First-principles data

| Compound | Space group | Case | Method | Remark | Result |
|---|---|---|---|---|---|
| Hf4Zr2GaBi2 | #38 | - | HSE12s | - | volume 22.2 Å³/atom |
| Y10In3Sn3 | #189 | neutral In vacancy (V_In), 32-atom supercell | HSE06 hybrid DFT | - | density of states within about 0.4 eV of the Fermi level 0.521 states/eV per atom |
| TiNbCN | #12 | (110) slab, d_slab = 7.8 Å | DFT (PBEsol) | - | work function 3.30 eV |
| BaAg2InSe4 | #121 | (100) slab, d_slab = 7.2 Å | r²SCAN+D3(BJ)-ATM+SOC | doubtful: it includes the strain energy of another functional's geometry | surface energy 0.49 J/m2 |
| Sc5Co4Ga | #123 | (110) slab, d_slab = 8.8 Å | r2SCAN meta-GGA | - | work function 3.96 eV |
| Ti3Se5 | #2 | I incorporated on the Se sublattice (I_Se) (site 3 of 5), 1-in-20 replacement | HSE06 hybrid DFT | - | density of states within about 0.4 eV of the Fermi level 0.366 states/eV per atom |
| ordered Zr0.5Ti0.5Sb | #4 | neutral Zr vacancy (V_Zr), 32-atom cell, μi = μi(pure element) | r2SCAN meta-GGA | - | formation energy 2.61 eV |
| HfNbAg | #129 | (100) slab, d_slab = 8.5 Å | DFT-LDA | - | density of states within about 0.2 eV of the Fermi level 0.867 states/eV per atom |